Calculated properties

We ran DFT-PBEsol on Rb3NaI8 in Cm, monoclinic and found that its K0 is 10 GPa.
We ran PET-OMat-S (machine-learned potential) on Ba4Ga3Si5 in P3m1, trigonal and found that its K0 is 45 GPa.
We ran DFT-PBEsol on MoCuPt in I4mm, tetragonal and found that its K0 is 246 GPa.
When B19 VPt is calculated with DFT-r2SCAN, the K0 is 261 GPa.
We ran DFT-PBEsol on Mn4Pd3Fe in P4/mmm, tetragonal and found that its K0 is 163 GPa.
We ran MACE-MPA-0 (machine-learned potential) on Nb2CuSi2 in Immm, orthorhombic and found that its K0 is 217 GPa.
When InBAl3Sb5 in Imm2, orthorhombic is calculated with DFT-PBEsol, the K0 is 57 GPa.
We ran DFT-PBEsol on BaPbCl4 in P4/mmm and found that its K0 is 38 GPa.
We ran PET-OMat-S (machine-learned potential) on CaZr2Co2 in I4/mmm and found that its K0 is 85 GPa.
We ran DFT-PBEsol on ScCu5 in P6/mmm and found that its K0 is 137 GPa.
We ran HISS on ScHgGaAl in Pmmm and found that its K0 is 88 GPa.
When NaAlP2SeS5 in P1, triclinic is calculated with PET-MAD-S 1.6+D3(BJ) (machine-learned potential), the K0 is 29 GPa.